r2SCAN+rVV10 gives Si0.5Ge0.5(100)(2×1) with one H on each dimer atom and 4.9 HF per nm² adsorbed onto it (surface unit cell of 1.23 nm²) (remark: a rebuilt layer, which a real surface needn't reach; from a provisional projection; one random arrangement of the alloy) a mean ICOHP of the intact back bonds to Ge, Si before the modification (surface Ge bonded to 1 H of the added atoms) of -5.23 eV and a mean ICOHP of the intact back bonds to Ge, Si after the modification (surface Ge bonded to 1 H of the added atoms) of -5.43 eV.